DFT results

In7GaAs7Sb (Cm), point defect Ga_i⁰, 32-atom supercell, referenced to the pure elements | r²SCAN+D3(BJ)-ATM (remark: doubtful: it includes the strain energy of another functional's geometry) | defect formation enthalpy ΔHf 2.23 eV
Ca2Mg5Y (I4/mmm), point defect v_Ca⁰, 32-atom supercell, referenced to the pure elements | r2SCAN meta-GGA | defect formation enthalpy ΔHf 1.52 eV
LaMn12 (I4/mmm), point defect v_Mn⁰ (12-fold site), Mn-rich environment, 26 atoms per supercell | DFT (PBEsol) (remark: doubtful) | defect formation enthalpy ΔHf 1.60 eV
SrAgIn2 (Cmcm), neutral Ag-on-In antisite, 32-atom cell, from the pure elements | HSE06 hybrid DFT (remark: doubtful: it includes the strain energy of another functional's geometry) | defect formation enthalpy ΔHf 0.45 eV
CsHSe (R3m), point defect H_i⁰, 36-atom supercell, referenced to the pure elements | DFT (PBEsol) | defect formation enthalpy ΔHf 1.31 eV
HgZn3S3Te (R3m), point defect v_S⁰ (site 3 of 3), 32-atom supercell, referenced to the pure elements | OFR2 (remark: doubtful: it includes the strain energy of another functional's geometry) | defect formation enthalpy ΔHf 4.01 eV
HfZrNi4 (F-43m), point defect v_Ni⁰, 24-atom supercell, referenced to the pure elements | r2SCAN meta-GGA | defect formation enthalpy ΔHf 2.63 eV
Ca2CdAs2 (Cmc21), neutral As vacancy (8-fold site), 30-atom cell, from the pure elements | mBEEF (remark: doubtful: it includes the strain energy of another functional's geometry) | defect formation enthalpy ΔHf 3.11 eV
Cd5Zn3S7Se (P3m1), point defect v_S⁰ (site 6 of 7), 48-atom supercell, referenced to the pure elements | HSE06 hybrid DFT (remark: doubtful: it includes the strain energy of another functional's geometry) | defect formation enthalpy ΔHf 2.71 eV
NiAgIn4 (P4/mmm), point defect v_Ag⁰, 24-atom supercell, referenced to the pure elements | r²SCAN+rVV10 | defect formation enthalpy ΔHf 0.56 eV
Pb6SnSe7 (C2/m), neutral Pb-on-Se antisite (site 1 of 4), 42-atom cell, from the pure elements | r2SCAN meta-GGA | defect formation enthalpy ΔHf 3.15 eV
LiSrP (P63/mmc), neutral P interstitial, 24-atom cell, from the pure elements | r2SCAN meta-GGA | defect formation enthalpy ΔHf 1.50 eV
La2CuZnSi2 (P-6m2), point defect Si_Cu⁰, 24-atom supercell, referenced to the pure elements | HSE06 hybrid DFT (remark: doubtful: it includes the strain energy of another functional's geometry) | defect formation enthalpy ΔHf -1.14 eV
Ru5CoAl6 (P4/mmm), neutral Ru vacancy (site 2 of 3), 24-atom cell, from the pure elements | r2SCAN meta-GGA | defect formation enthalpy ΔHf 1.64 eV
MgCd2Zn4Te7 (R3m), point defect Mg_i⁰, 42-atom supercell, referenced to the pure elements | r2SCAN meta-GGA | defect formation enthalpy ΔHf 1.17 eV
In8P5Sb3 (Cm), point defect v_In⁰ (site 2 of 8), 32-atom supercell, referenced to the pure elements | MS1 (remark: doubtful: it includes the strain energy of another functional's geometry) | defect formation enthalpy ΔHf 1.81 eV